Computed values

Rh₇Ga₃ [C2/m, monoclinic] / r2SCAN meta-GGA / states at the Fermi level per eV per atom of its element (Rh 4d) 0.81 / states at the Fermi level per eV per atom of its element (Ga 4s) 0.047 / states at the Fermi level per eV per atom of its element (Ga 4p) 0.10
Fe₆B₂P [Immm, orthorhombic] / r2SCAN meta-GGA / states at the Fermi level per eV per atom of its element (Fe 3d) 0.63 / states at the Fermi level per eV per atom of its element (B 2p) 0.17 / states at the Fermi level per eV per atom of its element (P 3p) 0.23
Co₂ZrGe [Fm3̄m, cubic] / r2SCAN meta-GGA / states at the Fermi level per eV per atom of its element (Co 3d) 0.15 / states at the Fermi level per eV per atom of its element (Zr 4d) 0.25 / states at the Fermi level per eV per atom of its element (Ge 4s) 0.006 / states at the Fermi level per eV per atom of its element (Ge 4p) 0.10
Sc₂Fe₃Al₉ [C2/c, monoclinic] / r2SCAN meta-GGA / states at the Fermi level per eV per atom of its element (Sc 3d) 0.55 / states at the Fermi level per eV per atom of its element (Fe 3d) 0.97 / states at the Fermi level per eV per atom of its element (Al 3p) 0.20